{"compound": "BaSr₂Bi₂", "space_group": "P-3m1, No. 164", "method": "r²SCAN+rVV10", "electron DOS effective mass [m₀]": 1.4, "300 K effective density of conduction-band states NC [cm^-3]": 4.1e+19, "CB1–CB2 separation [eV]": 0.60, "effective hole mass [m₀]": 0.67, "valence-band density-of-states effective mass [m₀]": 1.6, "valence band effective density of states Nv at 300 K [cm^-3]": 4.9e+19}
{"compound": "Cs₃PbPu₂O₉", "space_group": "Cm, No. 8", "method": "r²SCAN", "magnetization M [μ_B/atom]": 0.07}
{"compound": "La4GeSb2Se", "space_group": "P2/m", "method": "r²SCAN+rVV10", "ρλ product along the least favorable axis [×10⁻¹⁶ Ω m²]": 129}
{"compound": "V₄O₅F₇", "space_group": "P1, No. 1", "method": "r²SCAN+U", "formation enthalpy [eV atom⁻¹]": -2.76}
{"compound": "BaPdGa₃", "space_group": "Cmcm, No. 63", "method": "r²SCAN", "calculated bandgap [eV]": 0.00}
{"compound": "SrMn₂(PO₄)₂", "space_group": "P-1, No. 2", "method": "HSE06", "maximum magnitude of the atomic-sphere moment μ(Mn) [μ_B]": 4.23}
{"compound": "Sc₅Mg₂Cu₂Ag", "space_group": "P4/mbm, No. 127", "method": "r²SCAN", "cell volume per atom [Å^3/atom]": 21.0}
{"compound": "Ra₂UPuO₆", "space_group": "Fm-3m, No. 225", "method": "r²SCAN+U shifted to the HSE06 gap", "zero-frequency electronic refractive index": 2.13, "optical dielectric constant": 4.53, "real refractive index (589 nm)": 2.26, "direct absorption onset at α = 1 μm⁻¹ [eV]": 2.69, "calculated onset energy in excess of the band gap Eg [eV]": 0.36, "direct absorption onset at α = 10 μm⁻¹ [eV]": 2.94}